formula; symmetry; case; method; remark; result
bare (-111) surface of monoclinic ZrO2; -; "surface Zr atom (bonded to 6 O, and to Br of the adsorbate; 0.8 Å below the adsorbate-free surface's top heavy atom) beside reacted Br2 (split into Br (on Zr) and Br (on O and Zr)), coverage 0.75 per nm²"; PBEsol ΔSCF on r2SCAN+rVV10 geometries; "its lab check passed, but had no case like this; other products may be lower; less sure for a transition metal in a compound"; core-level Zr 3d5/2 binding-energy shift (relative to the substrate's own line) -0.09 eV
Ti2CN; I4_1/amd, #141; migration of the Bi_{Ti}–Va_{Ti} pair, an ordered alloy; r2SCAN; -; "Bader charge of Bi (at the transition state) 1.57 e; magnetic moment of Bi (at the transition state) 0 μB; relaxation volume (at the transition state) 17.6 Å³; shortest Bi-N distance (at the transition state) 2.19 Å; shortest Bi-C distance (at the transition state) 2.25 Å"
Mo(110) with 0.5 ML O in threefold hollows, (2×1); -; "band of the antisymmetric Mo-O stretch of O bonded to three Mo and Si (the lower in wavenumber of 2 such; one mode per cell) at the reacting site after the step SiMe3(NMe2) → SiMe3* + NMe2*, 1.1 nm² cell"; r2SCAN+rVV10; "not checked against measurements; the product may have lower forms"; infrared intensity (per cell, field normal to the surface) 0.0 km/mol
reactant complex of the gas-phase ligand exchange MoCp2Cl2 + BH3 → MoHCp2Cl + BH2Cl; -; singlet; ωB97X-D3(BJ); -; "entropy at 298 K and 1 bar relative to the separated reactants -154.0 J/(mol K); total Hirshfeld charge on the first reactant's atoms 0.40 e"
α-cristobalite SiO2(101) with 4.9 single silanols per nm²; -; "band of the Si-O stretch of OH bonded to Ru and Si (one mode per cell) at the reacting site after the step O-Ru(EtCp)* + N2H4 → O-Ru(NHNH2)* + EtCpH (earlier: Ru(EtCp)(dmpd) binds at O-H and loses dmpd as Hdmpd; dmpd = 2,4-dimethylpentadienyl), 1.6 nm² cell"; rev-vdW-DF2; the product may have lower forms; mean length of the stretching bonds 1.677 Å
Ge(100)-(2×1), with one H on each dimer atom, after adsorbing 12.5 O per nm²; -; reaction 1/2 O2(g) → O(surface), 1.28 nm² cell; rev-vdW-DF2//r2SCAN+rVV10; "r2SCAN+rVV10 missed its lab check on metals; a rebuilt layer, which a real surface needn't reach"; "mean reaction energy (from zero up to this coverage) -2.64 eV; mean reaction energy (from 6.2 per nm² up to this coverage) -2.66 eV"
hydroxylated monoclinic HfO2(001), with 7.6 bridging OH per nm², then modified (added HCl: 5.7 per nm²); -; recoil ejection of H2O from the surface, kick along the outward normal to the group H2O as a whole, which has 1 O-Hf bond to the surface and whose O lies 1.14 Å below the highest atom, 1.06 nm² cell at 0 K; r2SCAN molecular dynamics; not checked against measurements; "outward kinetic energy left to the H2O once it has escaped (estimated after a recoil of 2.02 eV) 0.10 eV; outward kinetic energy left to the H2O once it has escaped (estimated after a recoil of 3.114 eV) 1.18 eV"
SiH3SiHSiH3–H bond-breaking step Si3H8* → SiH3SiHSiH3* + H* on Si-terminated Mo3Si(110) with 3.7 N(CH3)2 nm⁻² preadsorbed; -; 1.35 nm² cell; harmonic transition-state theory on r2SCAN+rVV10//rev-vdW-DF2; "the same calculation in rev-vdW-DF2 missed its lab check on clean surfaces' barriers; the layer rearranges into a higher form than its reference, and a lower one may exist; an adsorbate has partly split; the search may have missed a lower arrangement of the layer"; "log10 of the forward rate constant in s⁻¹ (200 °C) 13.0; log10 of the forward rate constant in s⁻¹ (300 °C) 13.1; log10 of the forward rate constant in s⁻¹ (400 °C) 13.1; log10 of the backward rate constant in s⁻¹ (300 °C, per site at unit coverages) 8.1"
CHOH on Ru(0001) with 1.3 chd nm⁻² preadsorbed; -; 1.59 nm² cell, chd: 1,3-cyclohexadiene; RPBE//rev-vdW-DF2; "the same calculation in rev-vdW-DF2 missed its lab check on clean surfaces; an adsorbed state may be short-lived; the search may have missed a lower arrangement of the layer; the clean surface's cell may differ in width"; change in adsorption energy from the clean surface (positive if weaker) 0.08 eV
gaseous TeMe(OtBu); -; name: (tert-butoxo)(methyl)tellurium; binary-encounter-Bethe (BEB) theory on G0W0 levels//ωB97X-D3(BJ); not checked against measurements; "electron-impact ionization rate coefficient (Maxwellian electrons, kT = 2 eV) 1.1e-15 m³/s; electron-impact ionization rate coefficient (Maxwellian electrons, kT = 3 eV) 6.5e-15 m³/s; electron-impact ionization rate coefficient (Maxwellian electrons, kT = 5 eV) 3.6e-14 m³/s; electron-impact ionization rate coefficient (Maxwellian electrons, kT = 10 eV) 1.7e-13 m³/s"
single W adatom on the Ta(110) surface whose outermost layer is one-quarter Zr; -; -; r2SCAN+rVV10; "the slab's magnetism may be an artefact; the added element's arrangement is assumed"; "distance to the nearest Ta atom (at its lowest site) 2.51 Å; height above the clean surface's outermost atom (at its lowest site) 1.40 Å; Bader charge (at its lowest site) -0.80 e; magnitude of its Hirshfeld spin moment (at its lowest site) 0.00 μB"
amorphous indium gallium zinc oxide (In:Ga:Zn = 5:1:6 in atomic ratio) with interstitial chlorine; -; at a site where it rests at charge -1 as a chloride ion, with Cl bonded to Zn at 2.34 Å, Zn at 2.43 Å, Zn at 2.51 Å, Fermi level at the conduction band minimum, against ½Cl2; HSE06; "a learned potential made the glass; not checked against measurements; one site in one model; includes a lasting rearrangement of the glass"; formation energy (charge -1) -0.76 eV